mTASK gives CdGeP2 (space group P-4m2) an energy at which optical absorption first reaches 10 per micrometre of 2.432 eV, a R at 589 nm of 25.76 %, a RI at 589 nm of 3.025, an extinction coefficient at 589 nm of 0.316, a RI at 193 nm of 2.143 and an extinction coefficient at 193 nm of 2.161. Experimentally, CdGeP2 (chalcopyrite, I-42d) has a refractive index of 3.15 (at 10600 nm). GGA-PBEsol predicts that KNp₂Te₆ (space group Immm, no. 71) has a density of 7.288 g/cm^3, an average nearest-neighbor distance of 3.062 Å, a lattice parameter along the a axis of 4.218 Å, a b-axis length of 5.974 Å, a c lattice constant of 23.12 Å and an average distance from the Te site to its 4 nearest neighbors of 3.063 Å. DD-RSH-CAM predicts that RbClF₆ (space group R3̄m, no. 166) has a calculated min. direct gap of 7.411 eV. HSE06 gives Pb₄CdTe₅ (space group I4/mmm, no. 139) a calculated electronic band gap of 0.65 eV. mBEEF predicts that CuRhAl₄ (space group Cmmm, no. 65) has a DOS within ~0.2 eV of E_F of 0.116 states/eV per atom. r²SCAN predicts that KCdFBrCl (space group Cm, no. 8) has an energy per atom referenced to the Pm-ordered phase with 57% unlike pairs of -1.761 meV per atom. r²SCAN predicts that stannite-type Cu₂ZnGeTe₄ (+2.25% shear deformation between [001] and [100]) has an average nearest-neighbor distance of 2.574 Å, a minimum first-shell distance around Cu of 2.548 Å and a distance from Cu to its farthest first-shell neighbor of 2.561 Å. r²SCAN predicts that TaTiPt₂ (space group P4/mmm, no. 123) has an average volume per atom of 16.3 Å3/atom. CHGNet 0.3.0+D3(BJ) (machine-learned potential) predicts that Cd₂SeTe (space group P4̄m2, no. 115) (uniaxial strain ∥ [100]: +2%) (remark: without LO-TO splitting) has a highest-frequency Γ mode without LO–TO splitting of 136 1/cm. r²SCAN gives MgHg₂STe₂ (space group Cm, no. 8) an E_form of -0.52 eV atom⁻¹. GGA-PBEsol predicts that Na₅PO₄Te (space group P4/nmm, no. 129) (cell parameters taken from Ag₅PO₄Te) has a calculated electronic band gap of 3.35 eV. r²SCAN predicts that KIrS₂ (space group P6₃/mmc, no. 194) has a reciprocal of the direction-averaged inverse hole effective mass of 0.965 m_0, a G_VRH of 42.30 GPa, an isotropic Young's modulus in the Voigt–Reuss–Hill (VRH) scheme of 107.3 GPa, a single-crystal elastic constant C11 of 173.4 GPa and a single-crystal elastic constant C12 of 63.93 GPa. r²SCAN gives Mo₂Co₃ (space group R3̄m, no. 166) (cell parameters taken from Fe₂Co₃) an average nearest-neighbor distance of 2.429 Å and an average distance from the Mo site to its 8 nearest neighbors of 2.457 Å. r²SCAN gives Ba3RhC3N3 (space group P63/m) (at 6 GPa) a reciprocal of the direction-averaged inverse hole effective mass of 1.105 m_0. HSE06+D3 gives Sc2Te2ClBr (space group Cm) an average distance from the Sc site to its first coordination shell of 2.499 Å. r²SCAN gives SiGe7 (space group P-4m2) (-3% uniaxial strain along [001]) an average Poisson strain of 0.835 %.